DFT results

Within DFT-r2SCAN, Hf3SnO8 (space group P2) (remark: without LO-TO splitting) is found to have a top zone-centre optical mode of 774 cm^-1.
metanatrolite (Na2Al2Si3O10) (space group C2) was studied in DFT-r2SCAN (remark: without LO-TO splitting), where its top zone-centre optical mode equals 1104 cm^-1.
Within r2SCAN+rVV10, K5AgBi2 (space group R-3m) (remark: without LO-TO splitting) is found to have a top zone-centre optical mode of 169 cm^-1.
SrVO3Cl (space group Pnma) was studied in DFT-r2SCAN (remark: without LO-TO splitting), where its top zone-centre optical mode equals 1028 cm^-1.
Ca2MoF8 (space group C2/m) was studied in r2SCAN+U (remark: without LO-TO splitting), where its top zone-centre optical mode equals 573 cm^-1.
Within r2SCAN+U, K2NiF6 (space group Fm-3m) (remark: without LO-TO splitting) is found to have a top zone-centre optical mode of 655 cm^-1. As measured, K2NiF6 (Fm-3m) has a highest zone-centre phonon of 658 cm⁻¹ (nu3 Ni-F stretch).
Within DFT-r2SCAN, AgCuPS4 (space group I-4) (remark: without LO-TO splitting) is found to have a top zone-centre optical mode of 531 cm^-1.
Within r2SCAN+rVV10, BAsO3 (space group P-1) (remark: without LO-TO splitting) is found to have a top zone-centre optical mode of 1278 cm^-1.
ordered InAs0.5P0.5 (space group P-4m2) was studied in r2SCAN+rVV10 (remark: without LO-TO splitting), where its top zone-centre optical mode equals 302 cm^-1.
Within DFT-r2SCAN, La2SiO4(CN2) (space group P2_1/c) (remark: without LO-TO splitting) is found to have a top zone-centre optical mode of 2068 cm^-1.
TbFe(CN)6·4H2O (space group Cmcm) was studied in r2SCAN+rVV10 (remark: without LO-TO splitting), where its top zone-centre optical mode equals 3749 cm^-1.
Ta3AlC2 (space group P6_3/mmc) was studied in DFT-r2SCAN (remark: without LO-TO splitting), where its top zone-centre optical mode equals 697 cm^-1.
Within r2SCAN+rVV10, CsCuS (space group Cmcm) (remark: without LO-TO splitting) is found to have a top zone-centre optical mode of 427 cm^-1.
Sc5SiS4 (space group I4/m) was studied in DFT-r2SCAN (remark: without LO-TO splitting), where its top zone-centre optical mode equals 390 cm^-1.
Zr2Pt2GaBi (space group I-42d) was studied in DFT-r2SCAN (remark: without LO-TO splitting), where its top zone-centre optical mode equals 228 cm^-1.
Within r2SCAN+rVV10, PdNF (space group P-1) (remark: without LO-TO splitting) is found to have a top zone-centre optical mode of 2259 cm^-1.
pharmacolite (CaHAsO4·2H2O) was studied in r2SCAN+rVV10 (remark: without LO-TO splitting), where its top zone-centre optical mode equals 3575 cm^-1.
K3Ho(PO4)2 (space group P2_1/m) was studied in DFT-r2SCAN (remark: without LO-TO splitting), where its top zone-centre optical mode equals 1111 cm^-1.
Sn2O(CN2) (space group Pccn) was studied in DFT-r2SCAN (remark: without LO-TO splitting), where its top zone-centre optical mode equals 2163 cm^-1.
Sc6Ru7Al16 (space group Fm-3m) was studied in DFT-r2SCAN (remark: without LO-TO splitting), where its top zone-centre optical mode equals 381 cm^-1.
Within DFT-r2SCAN, Bi2GaO5 (space group C2/c) (remark: has imaginary modes; without LO-TO splitting) is found to have a top zone-centre optical mode of 718 cm^-1.
Within r2SCAN+rVV10, Ag3SbF8 (space group C222) (remark: has imaginary modes; without LO-TO splitting) is found to have a top zone-centre optical mode of 665 cm^-1.
Within DFT-r2SCAN, Na2LiIrO4 (space group P2/m) (remark: without LO-TO splitting) is found to have a top zone-centre optical mode of 694 cm^-1.
Within DFT-r2SCAN, In2TiO5 (space group Pnma) (remark: without LO-TO splitting) is found to have a top zone-centre optical mode of 812 cm^-1.